Computed values

We ran PBE on PtLaSi in I41md and found that its density of electronic states g(E) within roughly 0.2 eV on either side of the Fermi level is 0.668 states/eV per atom. We ran PBE on In2BSb3 in Imm2 and found that its density of electronic states g(E) within roughly 0.2 eV on either side of the Fermi level is 0.080 states/eV per atom. When body-centered cubic Ru is calculated with PBEsol, the density of electronic states g(E) within roughly 0.2 eV on either side of the Fermi level is 1.949 states/eV per atom and the mean Fermi velocity ⟨vF⟩ is 3.747 10⁵ m/s. We ran LDA+SOC on W in Im-3m and found that its density of electronic states g(E) within roughly 0.2 eV on either side of the Fermi level is 0.456 states/eV per atom and its mean Fermi velocity ⟨vF⟩ is 7.735 10⁵ m/s.